{"formula": "Si₂=N• dangling bond with added F near the polar-face Si3N4/GaN interface", "case": "2.7 Å into the amorphous Si3N4 from interface 1, the Ga face, (0001), of GaN against Si3N4", "xc": "DFT (r2SCAN)", "remark": "one site in one model; the carrier is trapped on other atoms nearby; the site was built around H, so may be tight; a lower structure may be missing; not checked against measurements", "binding energy E_b referenced to an isolated F atom, positive for a bound state, with the defect charge unchanged at 0 [eV]": 2.06, "F binding energy E_b (free-atom reference, E_F at the GaN VBM, positive = bound) [eV]": 2.06}
{"formula": "reaction SiH3N(CH3)2* → N(CH3)2* + SiH3* on Co/Si-terminated CoSi(100) precovered with 3.2 Me-amd per nm²", "case": "1.56 nm² cell, Me-amd: N,N'-dimethylacetamidinate", "xc": "harmonic transition-state theory on RPBE//rev-vdW-DF2", "remark": "the layer has a lower arrangement that the search missed; only an estimate, as no saddle converged; may be too fast, as any rise to the separated fragments isn't counted", "log10 of the reactive sticking coefficient at 300 °C, neglecting site blocking by the layer": -27.9}
{"formula": "ordered Mg0.125Zn0.875Se", "sg": "No. 216", "case": "O incorporated on the Se sublattice, an ordered alloy, on the 16e site with 3 Zn + 1 Mg neighbours at a mean 2.47 Å, with the pure elements as reservoirs", "xc": "r2SCAN with HSE06 band edges", "remark": "not checked against measurements", "formation energy for E_F in the middle of the band gap [eV]": -0.98, "preferred defect charge q with the electron chemical potential at mid-gap [e]": 0.00}
{"formula": "amorphous indium gallium zinc oxide with an atomic ratio of In:Ga:Zn = 1:3:6", "case": "O atom (neighbours Ga at 1.86 Å (which has 4 O), Zn at 2.02 Å (4 O), Zn at 2.03 Å (4 O), Zn at 2.11 Å (4 O)), defect-free, quenched sample 8", "xc": "r2SCAN ΔSCF", "remark": "not checked against measurements; a learned potential made the glass", "O 1s chemical shift in binding energy, referenced to the average of all O sites in the defect-free film [eV]": 0.42}
{"formula": "bare AlN(10-10)", "case": "etch step CCl4(g) → CCl3 (on 2 Al) + Cl (on 1 Al), where the CCl3 is held only through its Cl, with no bond from its C to the surface (CCl4 breaking its C-Cl bond), 0.93 nm² cell", "xc": "transition-state theory on rev-vdW-DF2//r2SCAN+rVV10", "remark": "not checked against measurements", "log10 of the forward rate constant (s⁻¹) at 25 °C, starting from the adsorbed reactant": 9.0, "log10 of the forward rate constant (s⁻¹) at 250 °C, starting from the adsorbed reactant": 10.7, "log10 of the forward rate constant (s⁻¹) at 600 °C, starting from the adsorbed reactant": 11.6}
{"formula": "alpha-Al2O3", "sg": "R-3c", "case": "C on O's site next to a vacancy of O, net spin 0 μB at charge +2 and 1 μB at charge +1, in a metastable form at charge +2", "xc": "HISS", "remark": "a lower electronic state was found; such values missed their lab check", "E_em for electron capture at q = +2 (vertical, if radiative) [eV]": 2.64, "E_abs for electron photoemission to the conduction band from q = +1 (vertical) [eV]": 7.74, "vertical emission energy for radiative hole capture at charge state +1 [eV]": 1.71, "vertical photoionisation energy for hole release from charge state +2 [eV]": 6.81}
{"formula": "β-Ga2O3", "case": "Tc incorporated on the Ga sublattice, charge +2, spin 1, on the Ga site with 6 O at a mean 2.00 Å, about C1 symmetry, nucleus: O with 2 Ga at 1.87 to 2.02 Å and 1 Tc at 1.95 Å, 1.95 Å from the atom with the most spin", "xc": "hybrid DFT (HSE06)", "smallest-magnitude principal value of the ¹⁷O hyperfine tensor [MHz]": -3.87, "¹⁷O principal hyperfine coupling constant (middle by magnitude) [MHz]": 6.19, "largest-magnitude principal value of the ¹⁷O hyperfine tensor [MHz]": -19.5, "core-polarization contribution to the ¹⁷O isotropic hyperfine coupling constant [MHz]": 8.06}
{"formula": "O-deficient, Sr-doped monoclinic Hf0.5Zr0.5O2 (P21/c), 3.12% of cation sites holding Sr and 1.56% of O sites empty for charge neutrality", "case": "clamped to the polar phase's (111) plane at 0% biaxial strain, in its own lowest orientation, one quasi-random Zr16Hf15SrO63 cell", "xc": "r2SCAN+rVV10", "remark": "not checked against measurements; the monoclinic phase is strongly distorted", "total energy relative to the ferroelectric orthorhombic (Pca2_1) film [meV per formula unit]": 52.2}
{"formula": "the reaction (CH3)2NNH2* → CH3N(CH2)NH2* + H* on Rh(111) precovered with 1.9 (EtCp) per nm²", "case": "1.57 nm² cell", "xc": "optB88-vdW//rev-vdW-DF2", "remark": "the same calculation in rev-vdW-DF2 missed its lab check on clean surfaces' barriers; the clean surface's cell may differ in width", "transition-state energy relative to that on the clean surface, both referenced to the gas phase [eV]": 0.48}
{"formula": "Si-O bond cleavage in Si(C6H5)(OH)2-OSiH3 by HF2⁻ in water (cluster model of a low-k film or silane monolayer)", "case": "3 further explicit waters, etchant at 1 mol/L, an alternative to the lowest path found, associative path", "xc": "ωB97M-V/SMD//B3LYP-D4", "remark": "this method missed its lab check", "Gibbs free energy barrier at 25 °C (largest rise from the reactants or any preceding minimum) [kJ mol⁻¹]": 47.8}
{"formula": "decomposition of AlH3(N(CH3)3)* into AlH2(N(CH3)3)* and H* on Mo(110) with a preadsorbed Cl layer of 8.0 nm⁻²", "case": "1.12 nm² cell", "xc": "harmonic transition-state theory on rev-vdW-DF2", "remark": "this method missed its lab check on clean surfaces' barriers; the barrier may be too high, as the path starts above the reactants' lowest state; the saddle has no imaginary mode on a rigid slab; the layer rearranges into a higher form than its reference, and a lower one may exist; may be too fast, as any rise to the separated fragments isn't counted", "log10 of the reactive sticking coefficient at 300 °C, neglecting site blocking by the layer": 0.0}
{"formula": "Re diffusion along the Σ3 (112)[1-10] symmetric tilt grain boundary in bcc W", "xc": "DFT (PBEsol)", "remark": "the same calculation in r2SCAN missed its lab check", "diffusion activation energy along [1-10], including any defect formation [eV]": 4.72, "diffusion activation energy along [11-1], including any defect formation [eV]": 4.56, "activation energy difference relative to bulk diffusion, along the easiest direction [eV]": -0.38, "effective boundary activation energy with segregation, Q_gb + E_seg, minus the bulk activation energy (lowest-Q direction) [eV]": -0.63}
{"formula": "amorphous silicon oxycarbide with 9% C and no H (modelled as Si42C10O64)", "case": "reaction Si-O + H2S → Si-SH + H-O of one molecule with one Si-O bond, at one 1.67 Å bond picked for a low transition state and for a low product, with the attacked Si bonded to 4 O, and the leaving O to 2 Si at an angle of 133° to the bond, at the transition state", "xc": "r2SCAN+rVV10", "remark": "the glass is a bond-switching model", "attacked-Si Bader charge [e]": 3.13, "q_Bader(leaving O) [e]": -1.50, "net atomic charge of the molecule's S from Bader analysis [e]": -0.33, "Bader charge q(H) of the transferred atom [e]": 0.40}
{"formula": "Ge dangling bond bonded to two O atoms and one Ge atom near the interface between GeO2 and Ge(001) in model 2", "case": "1.1 Å into the amorphous GeO2 from interface 1, total charge 0, reaction: Ge-H + HF → Ge-F + H2", "xc": "HISS + transition-state theory with a kT/h prefactor", "remark": "one path at one site in one model; not checked against measurements", "base-10 logarithm of the zero-point-corrected forward rate in s⁻¹ at 125 °C": -8.4, "base-10 logarithm of the zero-point-corrected forward rate in s⁻¹ at 400 °C": 0.5, "log10 k_−1 (k_−1 in s⁻¹, reverse step, ZPE-corrected) at 125 °C": -4.3, "log10 k_−1 (k_−1 in s⁻¹, reverse step, ZPE-corrected) at 400 °C": 3.0}
{"formula": "homogeneous gas-phase reaction of the Ti(CH3CH(CH3)O)4 precursor with Si2H6 (silylated product Ti(CH3CH(CH3)O)3(SiH3), byproduct SiH3OCH(CH3)2)", "xc": "transition-state theory with Eckart tunneling on ωB97M-V//ωB97X-D3(BJ)", "remark": "not checked against measurements", "log10 P_rxn (per collision, T = 100 °C, high-pressure limit)": -20.5, "log10 P_rxn (per collision, T = 200 °C, high-pressure limit)": -17.6, "log10 P_rxn (per collision, T = 300 °C, high-pressure limit)": -15.6, "log10 P_rxn (per collision, T = 400 °C, high-pressure limit)": -14.3}
{"formula": "thermal ALD of Ru on Ru(0001) from Ru(C6H6)(tmm), then O2, then NH3", "case": "doses: 10 Pa for 2 s then 100 Pa for 10 s then 100 Pa for 10 s, with 5 s purges, tmm: trimethylenemethane", "xc": "a mean-field microkinetic model on optB88-vdW//rev-vdW-DF2 (worse than guessing on published processes)", "remark": "this model missed its lab check; the model has no sink for the precursor's carbon, so any that stays limits growth; no growth of Ru, with solid RuO2 favoured; that may be false, as this functional puts deposition too far uphill; the lack of growth may be false, as a ligand can't leave in the model; the cycles swing, perhaps falsely, and their mean is taken", "net Ru loading per cycle at T = 200 °C [atoms/nm²]": 0.034}
{"formula": "gaseous AlCl2(OEt)", "case": "name: dichloro(ethoxo)aluminium", "xc": "binary-encounter-Bethe (BEB) theory on G0W0 levels//ωB97X-D3(BJ)", "remark": "not checked against measurements", "total ionisation cross section σ_ion for 100 eV electrons [Å²]": 15.9, "total ionisation cross section σ_ion for 200 eV electrons [Å²]": 12.5, "total ionisation cross section σ_ion for 500 eV electrons [Å²]": 7.30, "total ionisation cross section σ_ion for 1000 eV electrons [Å²]": 4.40}
{"formula": "(101) surface of α-cristobalite SiO2 with 4.9 Q³ silanols/nm²", "case": "band of the antisymmetric C-H stretch of CH3 bonded to N (the lower in wavenumber of 2 such; 5 modes per cell) at the reacting site after the step La-O-H* + Hf(NMe2)4 → La-O-Hf(NMe2)3* + HNMe2 (earlier: LaCp3 binds at O-H and loses Cp as CpH, then H2O replaces the grafted group's Cp with OH, releasing CpH (twice)), 1.6 nm² cell", "xc": "DFT (PBEsol)", "remark": "not checked against measurements; another conformer than in r2SCAN+rVV10; other bonds also changed, which the equation doesn't show; the product may have lower forms", "surface-normal component of the infrared intensity per cell [km/mol]": 27}
{"formula": "hydroxylated bixbyite In2O3(111) with 3.4 bridging OH/nm²", "case": "reaction O-SnMe(NMe2)2* + H2O → O-SnMe(NMe2)(OH)* + HNMe2 (co-reactant's ligand exchange; following O-H* + SnMe(NMe2)3 → O-SnMe(NMe2)2* + HNMe2; the grafted Sn is bonded to one O of the surface), 1.78 nm² cell", "xc": "ωB97M-V//r2SCAN+rVV10", "remark": "r2SCAN+rVV10 missed its lab check on barriers; the barrier may be largely the molecule's release from another site", "activation energy with respect to the adsorbed reactant [eV]": 0.65, "saddle-point energy relative to the separated reactants [eV]": -0.17, "reverse barrier from the adsorbed products [eV]": 0.60, "max(E_j − E_i) over all states i and later states j of the reaction path, including the desorbed state [eV]": 0.65}
{"formula": "amorphous InGa3Zn2O8 with an amorphous HfO2 overlayer", "case": "O vacancy (charge +2; 1.1 Å into the amorphous HfO2 from the interface; nearest its centre are O at 1.6 Å, Hf at 2.0 Å and O at 2.0 Å) in a stack", "xc": "PBEsol on HSE06 geometries", "remark": "atoms' shifts narrowly missed their lab check; one small model of the interface; includes a wider rearrangement of the stack", "initial-state O 1s XPS shift produced by the defect at a single atomic site 1.6 Å from its center [eV]": 0.57, "initial-state Hf 4f XPS shift produced by the defect at a single atomic site 2.0 Å from its center [eV]": 0.43, "initial-state O 1s XPS shift produced by the defect at a single atomic site 2.0 Å from its center [eV]": 0.73, "initial-state O 1s XPS shift produced by the defect at a single atomic site 2.6 Å from its center [eV]": 0.61, "initial-state Zn 2p XPS shift produced by the defect at a single atomic site 2.7 Å from its center [eV]": 0.01, "initial-state O 1s XPS shift produced by the defect at a single atomic site 2.9 Å from its center [eV]": -0.26}
{"formula": "cubic Sc2O3", "case": "complex of Al incorporated on the Sc sublattice and Zr incorporated on the Sc sublattice, charge -1, C1 symmetry, atom: the defect's Al, with 6 O as neighbours", "xc": "DFT (r2SCAN)", "Einstein wavenumber ν̃_E in the stiffest direction with the remaining atoms held fixed [cm-1]": 439, "single-atom vibrational frequency along the axis of intermediate stiffness with all other atoms frozen [cm-1]": 368, "lowest principal Einstein frequency of the atom with the rest of the lattice held fixed [cm-1]": 330, "largest wavenumber from the one-atom partial Hessian (rest of the 80-site supercell frozen, one k-point) [cm-1]": 435}
{"formula": "intermetallic OsAl", "sg": "No. 221", "case": "bound I–vacancy pair, with the vacancy on the Os site,, I next to 8 Al and 6 Os, including the vacancy's formation, I taken from HI with release of H2, removed Os referred to the pure element", "xc": "r2SCAN+rVV10 on rescaled r2SCAN geometries", "remark": "not checked against measurements", "energy of solution ΔE_sol (ZPE not included) [eV]": 4.30, "solution energy E_sol with r²SCAN ZPE [eV]": 4.31}
{"formula": "tantalum nitride Ta2N", "sg": "No. 162", "case": "Sb incorporated on the N sublattice, the lowest of the inequivalent sites", "xc": "optB86b-vdW on r2SCAN geometries", "remark": "not checked against measurements", "E_sol(Sb) vs. bulk Sb and N2 [eV]": 10.00}
{"formula": "monoclinic ZrO2", "sg": "No. 14", "case": "complex of Al incorporated on the Zr sublattice and the O vacancy, charge +2, spin 1/2, on the O site with 3 Zr at a mean 2.09 Å, about C1 symmetry, nucleus: Zr with 6 O at 2.02 to 2.22 Å, 2.15 Å from the atom with the most spin", "xc": "r2SCAN on HSE06 geometries", "e²qQ/h (⁹¹Zr) [MHz]": -67.8, "atomic spin population (Voronoi partitioning) [electrons]": -0.016}
{"formula": "Sn_4 cluster on an h-BN monolayer", "case": "lowest flat-lying form", "xc": "r2SCAN+rVV10", "shortest Sn-Sn distance in the cluster [Å]": 2.82, "shortest bond length to surface N [Å]": 3.37, "Bader charge transfer from the cluster to the support (positive when the cluster loses electrons) [e]": 0.07, "net Hirshfeld spin moment of the cluster [μ_B]": 0.0, "metal–support adhesion energy of the whole cluster, with the free cluster held in its adsorbed shape (positive if bound) [eV]": 0.75}
{"formula": "rhombohedral BaTiO3", "case": "Er incorporated on the Ba sublattice", "xc": "hybrid DFT (HSE06)", "remark": "this method missed its lab check on levels", "free-to-bound emission linewidth at 300 K (hole capture in charge state 0) [eV]": 0.69}
{"formula": "rocksalt-structured ZnO with 25% of its cation sites taken by Li and 25% by In", "case": "stress-free, one quasi-random Zn24Li12In12O48 cell", "xc": "r2SCAN+rVV10", "remark": "this method missed its lab check", "relative energy (wurtzite phase = 0) [meV per formula unit]": -73.9}
{"formula": "Cu2O(111) (clean surface)", "case": "C atom (bonded to 3 C and Ru; one of 2 alike) of intact adsorbed Ru(EtCp)2, coverage 0.81 per nm²", "xc": "r2SCAN+rVV10", "remark": "another termination may be more stable; the surface is metastable, as it has a lower form", "shortest C-C bond distance [Å]": 1.43, "longest C–C bond [Å]": 1.50, "bonded C–Ru distance [Å]": 2.18, "height along the surface normal, measured from the adsorbate-free slab's topmost heavy atom [Å]": 4.5}
{"formula": "magnesium oxide MgO", "case": "Pt incorporated on the Mg sublattice, charge -1, spin 1/2, about D4h symmetry, nucleus: Pt with 6 O at 2.24 to 2.45 Å, part of the defect and with the most spin", "xc": "r2SCAN on HSE06 geometries", "atomic spin population (Voronoi partitioning) [electrons]": 0.734}
{"formula": "a free-standing (11-20) film of 8 cation layers cut from hexagonal (P-3m1) La2O3", "case": "indexed on a 3.9 × 3.9 × 6.1 Å cell, with 2 HF taken up on each face per 41 Å² cell", "xc": "r2SCAN+rVV10", "remark": "not checked against measurements", "surface energy γ (mean of both faces, relative to the crystal and free HF at 0 K) [J m-2]": -0.7, "energy referenced to the bulk hexagonal (P-3m1) phase and gaseous HF at 0 K [meV per cation]": -239.4, "binding energy per adsorbed HF relative to the pristine film (negative for favorable binding) [eV]": -2.655}
{"formula": "bare GaN(10-10)", "case": "ordered monolayer of the phosphonic acid C6H2F5O3P (R-PO(OH)2 → RPO3H* + H*, R = pentafluorophenyl, H* on a surface anion), 2.43 molecules per nm², 2 per cell", "xc": "optB88-vdW on rev-vdW-DF2 geometries", "remark": "this kind of calculation missed its lab check; such changes were mostly too negative; protons moved, so the layer isn't quite the equation's product", "vacuum level shift ΔE_vac on coating, excluding band bending [eV]": 1.78}
{"formula": "adsorbate-free AlAs(110)", "case": "reaction SbH3(g) → SbH2* + H* (dissociative adsorption; SbH2 goes to the Al atom and H to the As atom) at two bonded surface atoms (bare Al and bare As), 1.36 nm² cell", "xc": "HSE06-D3(BJ)//r2SCAN+rVV10", "remark": "its k-points omit Γ, so the gap may be too wide", "calculated band gap of the thin slab before the reaction step (surface states included) [eV]": 2.20, "vacuum-referenced highest occupied level of the unreacted slab [eV]": -6.00, "vacuum-referenced LUMO level of the slab prior to the reaction [eV]": -3.80, "calculated band gap E_g of the thin slab with surface states at the transition-state geometry [eV]": 2.10, "calculated electronic gap of the thin slab model with its surface states after reaction and before any product desorbs [eV]": 2.22}